{"compound": "NaAgN2O4", "space_group": "Fdd2", "system": "neutral vacant N site (site 2 of 2), 32-site supercell", "method": "r²SCAN", "net spin moment of the cell [μB]": 1, "largest spin moment on one atom [μB]": 0.429}
{"compound": "ZrCd3", "space_group": "Pm-3m", "system": "neutral vacant Cd site, 32-atom cell, Cd-rich growth conditions", "method": "GAM", "remark": "doubtful: it includes the strain energy of another functional's geometry", "defect formation energy [eV]": 2.28}
{"compound": "Hf2Ti3Ge4", "space_group": "P21/c", "method": "r²SCAN", "lattice constant a [Å]": 6.910, "lattice constant b [Å]": 6.894, "lattice constant c [Å]": 6.743, "density [g/cm³]": 8.704, "mean distance to the nearest neighbour [Å]": 2.584, "β of the conventional cell [°]": 110.0}
{"compound": "Co2Cu5Al", "space_group": "R-3m", "system": "Ni at the Co position, 12.5% Ni-doped", "method": "PBEsol", "density of states within about 0.4 eV of the Fermi level [states/eV per atom]": 0.692, "spin polarisation near the Fermi level [%]": -44.64, "net spin moment of the cell [μB]": 11.58, "largest spin moment on one atom [μB]": 1.625}
{"compound": "Y2Ni4AuAs3", "space_group": "P-4m2", "system": "neutral Ni vacancy (site 2 of 3), 30-atom cell", "method": "BEEF-vdW", "density of states within about 0.4 eV of the Fermi level [states/eV per atom]": 0.598}
{"compound": "P2WO8", "space_group": "C2/m", "system": "As at the P position (site 1 of 2), 12.5% As-doped", "method": "HSE06", "calculated widest gap near the Fermi level [eV]": 3.635, "calculated gap between filled and empty levels [eV]": 3.635}
{"compound": "Sr2Pd2Ag", "space_group": "P4/mbm", "system": "In at the Pd position, 1 in every 12 substituted", "method": "PBEsol", "density of states within about 0.4 eV of the Fermi level [states/eV per atom]": 0.449}
{"compound": "Ge2Si5", "space_group": "C2/m", "system": "Sn at the Si position (site 3 of 5), 1 in every 30 substituted", "method": "PBEsol", "calculated widest gap near the Fermi level [eV]": 0.416, "calculated gap between filled and empty levels [eV]": 0.416}
{"compound": "Ca2Pt6Si3", "space_group": "P31m", "method": "BEEF-vdW", "density of states within about 0.4 eV of the Fermi level [states/eV per atom]": 0.400}
{"compound": "SrTe2", "space_group": "I4/mcm", "system": "(100) face, d_slab = 6.9 Å", "method": "HSE06", "mean distance to the nearest neighbour [Å]": 2.971, "distance between the film's outermost nuclei [Å]": 5.773, "shortest distance between two atoms [Å]": 2.776}
{"compound": "IrPtGe2", "space_group": "P21/m", "system": "(010) face, d_slab = 7.4 Å", "method": "r²SCAN", "calculated band gap [eV]": 0.00}
{"compound": "RbKZn2P2", "space_group": "P-3m1", "method": "PBEsol", "mean electron mass [m_e]": 0.14}